According to r²SCAN, a MoW₂Ta(010) slab (space group Immm, #71) (film 6.7 angstroms in thickness) has a surface energy σ of 3.4 J/m².
At the SevenNet-l3i5+D3(BJ) (machine-learned potential) level, SnLiRbBr₃Cl₃ (space group P1, #1) shows an atomic volume of 31 Å3/atom.
According to r²SCAN, an Al atom occupying a Pb lattice site (next to 2 S and 4 Te) in Pb₆SSeTe₄ (space group P1, #1) (substitution level 1/18) has a calculated max. energy gap near EF of 1.027 eV and a calculated HOMO-LUMO energy gap ΔEHL of 0.000 eV.
According to PBEsol+SOC, an AlCo₂Ti(100) slab (space group Imm2, #44) (film 4.6 angstroms in thickness) has a WF of 4.2 eV.
According to PBEsol, CrZrV₂N₄ (space group Pmmm, #47) (remark: doubtful) has an average DOS within approximately ±0.4 eV of the Fermi level of 0.655 states/eV per atom, a spin polarisation near the Fermi level of -19.81 %, a polycrystalline shear modulus in the Voigt-Reuss-Hill approximation of 144.4 GPa, a Young's modulus (Voigt–Reuss–Hill average) of 367.6 GPa, a highest zone-center phonon frequency of the computed cell of 641.2 cm-1 and a largest on-site spin moment of 1.792 μ_B.
At the r²SCAN level, an Ag₂CaGeSi(100) slab (space group I4mm, #107) (film 8.5 angstroms in thickness) shows a surface energy σ of 1.1 J/m².
At the MACE-MPA-0 (machine-learned potential) level, Al₂TiSr₃O₉ (space group P3̄m1, #164) shows a formation energy per atom of -3.0 eV per atom.
At the MACE-MPA-0 (machine-learned potential) level, a neutral Ca vacancy (14-fold site) in SnAu₄Ca₃ (space group R3̄m, #166) (32-atom cell, μi = μi(pure element)) shows a defect formation energy of 2.1 eV.